Q: What does r²SCAN give for Ir₂RuBa₄O₁₀ in Cmc2₁, no. 36?
A: The incompressibility is 109 GPa.